Simulation summary

MACE-MPA-0 (machine-learned potential) predicts that Al$_8$PAs$_3$Sb$_4$ in C2, #5 has an incompressibility of 63 GPa.